r²SCAN+D3(BJ) gives AuPt2Zn in I-4m2 ((001) in-plane biaxial strain of -3%) a calculated band gap Eg of 0.0 eV.
r2SCAN predicts that Ti2TaPd in P4/mmm has a ΔEf of -0.3 eV atom⁻¹.
MACE-MPA-0 (machine-learned potential) predicts that V7Ge in Pm-3 has a VRH shear modulus G of 63.26 GPa, a Hill-averaged Young's modulus of 164.6 GPa, a C11 of 235.3 GPa, a C12 of 88.82 GPa, a C44 of 57.35 GPa and a Hill-averaged Poisson ratio of 0.301.
PBEsol+D3 predicts that I2BrF in C2/m (remark: doubtful: it relaxed to a cell whose proportions differ from the given one's by over 8%) has a harmonic mean of the directional hole effective masses of 0.889 m₀ and a highest Γ-point phonon frequency of the simulation cell of 394.6 1/cm.